{"compound": "F4 Ge1 Si3 Sr4", "space_group": "Pm", "method": "DFT (LDA)", "hole eff. mass (directional harmonic avg.) [m0]": 1.039}
{"compound": "Al2 Co1 Ni2", "space_group": "I4/mmm", "method": "PBEsol+DMFT", "largest long-lived d-shell local moment in the paramagnetic state [μ_B]": 0.090, "largest instantaneous d-electron local moment [μ_B]": 1.319, "mass enhancement m*/m": 1.389}
{"compound": "NiSnSb", "space_group": "Pmn21", "system": "Co substituting for Ni, 1 in 8", "method": "BEEF-vdW", "near-Fermi-level density of states (DOS, window half-width ≈ 0.4 eV) [states/eV per atom]": 0.450}
{"compound": "Ca4AuZn", "space_group": "P4/mmm", "system": "(101) surface, 10.5 Å film", "method": "optB88-vdW", "near-Fermi-level density of states (DOS, window half-width ≈ 0.2 eV) [states/eV per atom]": 0.983}
{"compound": "Cu2 Ge1 Te3", "space_group": "Cm", "system": "Sn_Te defect (next to 2 Cu and 2 Ge), substituted fraction x = 1/15", "method": "DFT-PBEsol", "length of lattice vector a [angstrom]": 7.290, "lattice parameter b [angstrom]": 12.48, "c lattice constant [angstrom]": 4.251, "average of the 4 shortest interatomic distances from the doping site [angstrom]": 2.634, "relative variation of the volume per atom [%]": -0.289}
{"compound": "Al4 As1 Ga1 Sb4", "space_group": "R3m", "system": "Te_Sb defect (site 3 of 4), substituted fraction x = 1/28", "method": "PET-OMAD-S (machine-learned potential)", "substitutional energy [eV]": -0.51}
{"compound": "Cd4Zn3S7", "space_group": "Imm2", "system": "Se substituting for S (site 1 of 7), 14.3% Se", "method": "DFT (LDA)", "calculated largest Eg near the Fermi energy [eV]": 0.873, "calculated energy gap between occupied and unoccupied states [eV]": 0.873}
{"compound": "Cd3 Mg1 N8 Ti4", "space_group": "P1", "method": "PET-OMat-S+D3(BJ) (machine-learned potential)", "elastic Debye temperature θD [K]": 424.1}
{"compound": "Mo1 Te8 Ti2 W1", "space_group": "P6̄m2", "method": "r2SCAN+SOC", "near-Fermi-level density of states (DOS, window half-width ≈ 0.4 eV) [states/eV per atom]": 0.329}
{"compound": "Cl3 Tl1 Zn1", "space_group": "Cc", "system": "Zn_Tl⁰ defect, periodic cell with 30 atoms", "method": "DFT-r2SCAN", "average outward displacement of the defect's nearest neighbors [angstrom]": -0.011, "largest atomic shift in the host crystal [angstrom]": 0.255}
{"compound": "Rh1 Ta1", "space_group": "P4/nmm", "system": "Oᵢ⁰ defect, periodic cell with 32 atoms", "method": "DFT-r2SCAN", "largest atomic shift in the host crystal [angstrom]": 0.171}
{"compound": "Cd1 Se4 Sn3 (101̄0)", "space_group": "R3̄m", "system": "4.8 Å thick layer", "method": "DFT-HSE06", "remark": "doubtful: the cells may differ in a second way, such as a distortion that only some of them made, so their differences needn't come from the stated change", "calculated Eg (direct) [eV]": 0.817}